DFT results

1. amorphous In-Ga-O with In:Ga = 1:5, O atom (bonded to 3 Ga; 2.92 Å from the defect) at an O vacancy (charge 0; the missing O was bonded to 1 In and 2 Ga; nearest metals In at 1.4 Å, Ga at 1.5 Å, Ga at 2.5 Å, In at 3.4 Å and Ga at 3.6 Å): LAK on r2SCAN geometries (remark: such values missed their lab check; a learned potential made the glass) ¹⁷O C_Q 5.14 MHz
2. amorphous In-Zn-O with In:Zn = 2:1, O atom (bonded to 3 In and 1 Zn; 3.87 Å from the defect) at interstitial H (charge -1; as a hydroxyl; nearest metals In at 2.4 Å, In at 2.7 Å, In at 2.7 Å, In at 2.8 Å and Zn at 2.8 Å): HSE06 on r2SCAN geometries (remark: such values missed their lab check; a learned potential made the glass; the structure isn't a minimum in HSE06; it may ionize in a larger cell; metals trap two of the electrons, and in HSE06 such forms are almost never as stable as charge +1; the sign means little, as η is near 1) ¹⁷O C_Q -0.91 MHz
3. amorphous In-Ga-O with In:Ga = 2:1, O atom (bonded to 3 In and 1 Ga at 1.99 to 2.25 Å), pristine, quenched model 4: HSE06 on r2SCAN geometries (remark: such values missed their lab check; a learned potential made the glass) ¹⁷O C_Q 2.68 MHz
4. amorphous Ga-Zn-O with Ga:Zn = 2:1, O atom (bonded to 2 Ga and 1 Zn; 3.07 Å from the defect) (the higher in coupling of 2 such) at an O vacancy (charge +2; the missing O was bonded to 2 Ga and 1 Zn; nearest metals Ga at 2.3 Å, Zn at 2.3 Å, Ga at 2.4 Å, Ga at 3.1 Å and Ga at 3.4 Å): LAK on r2SCAN geometries (remark: such values missed their lab check; a learned potential made the glass) ¹⁷O C_Q 5.09 MHz
5. amorphous indium gallium zinc oxide with an atomic ratio of In:Ga:Zn = 1:2:1, O atom (bonded to 1 In, 1 Ga and 1 Zn; 3.59 Å from the defect) at an O vacancy (charge +2; the missing O was bonded to 2 In, 1 Ga and 1 Zn; nearest metals Ga at 2.1 Å, In at 2.3 Å, Zn at 2.6 Å, In at 3.1 Å and Zn at 3.3 Å): HSE06 on r2SCAN geometries (remark: such values missed their lab check; a learned potential made the glass) ¹⁷O C_Q 5.54 MHz
6. amorphous indium gallium zinc oxide with an atomic ratio of In:Ga:Zn = 2:1:2, O atom (bonded to 2 In and 1 Zn; 2.96 Å from the defect) at an O vacancy (charge 0; the missing O was bonded to 2 In, 1 Ga and 1 Zn; nearest metals Zn at 1.5 Å, Ga at 1.6 Å, In at 2.7 Å, In at 2.7 Å and Zn at 3.2 Å): LAK on r2SCAN geometries (remark: such values missed their lab check; a learned potential made the glass) ¹⁷O C_Q 5.56 MHz
7. amorphous Ga-Zn-O with Ga:Zn = 1:1, O atom (bonded to 3 Ga; 2.75 Å from the defect) at an O vacancy holding one H (charge -1; as H on metal; the missing O was bonded to 2 Ga and 1 Zn; nearest metals Ga at 1.7 Å, Ga at 2.0 Å, Zn at 2.2 Å, Ga at 3.6 Å and Ga at 3.6 Å): LAK on r2SCAN geometries (remark: such values missed their lab check; a learned potential made the glass; metals trap two of the electrons) ¹⁷O C_Q 5.03 MHz
8. amorphous Ga-Zn-O with Ga:Zn = 1:2, O atom (bonded to 1 Ga and 3 Zn; 2.89 Å from the defect) at interstitial H (charge +1; as a hydroxyl; nearest metals Zn at 2.3 Å, Zn at 2.4 Å, Ga at 2.5 Å, Zn at 2.5 Å and Zn at 2.5 Å): HSE06 on r2SCAN geometries (remark: such values missed their lab check; a learned potential made the glass) ¹⁷O C_Q -2.42 MHz
9. amorphous indium gallium zinc oxide with an atomic ratio of In:Ga:Zn = 10:1:1, O atom (bonded to 2 In, 1 Ga and 1 Zn; 3.11 Å from the defect) at an O vacancy holding two H (charge 0; as two H on metals; the missing O was bonded to 3 In and 1 Ga; nearest metals Ga at 1.8 Å, In at 2.3 Å, In at 2.4 Å, In at 2.5 Å and In at 3.6 Å): r2SCAN (remark: such values missed their lab check; a learned potential made the glass; includes a lasting rearrangement of the glass) ¹⁷O C_Q -2.89 MHz, asymmetry parameter η of the electric field gradient tensor 0.43
10. amorphous indium gallium zinc oxide with an atomic ratio of In:Ga:Zn = 3:2:1, O atom (bonded to 2 In and 1 Ga; 3.47 Å from the defect) at interstitial H (charge -1; as a hydroxyl; nearest metals In at 2.5 Å, In at 2.6 Å, Ga at 2.6 Å, In at 2.6 Å and In at 2.8 Å): HSE06 on r2SCAN geometries (remark: such values missed their lab check; a learned potential made the glass; it may ionize in a larger cell; metals trap two of the electrons, and in HSE06 such forms are almost never as stable as charge +1; the sign means little, as η is near 1) ¹⁷O C_Q 5.03 MHz
11. amorphous In-Ga-O with In:Ga = 1:2, O atom (bonded to 2 In and 1 Ga; 3.16 Å from the defect) at an O vacancy holding two H (charge +2; as one H on metal and a hydroxyl; the missing O was bonded to 1 In and 2 Ga; nearest metals Ga at 1.9 Å, In at 2.2 Å, Ga at 2.5 Å, Ga at 2.8 Å and Ga at 3.6 Å): HSE06 on r2SCAN geometries (remark: such values missed their lab check; a learned potential made the glass) ¹⁷O C_Q 4.70 MHz
12. amorphous indium gallium zinc oxide with an atomic ratio of In:Ga:Zn = 2:1:3, O atom (neighbours Zn at 1.89 Å (which has 4 O), Zn at 1.96 Å (5 O), Zn at 2.09 Å (5 O), In at 2.12 Å (4 O); 2.89 Å from the defect) at interstitial H (charge -1; as H on metal; nearest metals In at 1.8 Å, Zn at 2.4 Å, Zn at 2.5 Å, In at 2.8 Å and Zn at 3.0 Å): r2SCAN (remark: such values missed their lab check; a learned potential made the glass; usually not the lowest form at this charge) ¹⁷O C_Q 1.46 MHz, asymmetry parameter η of the electric field gradient tensor 0.68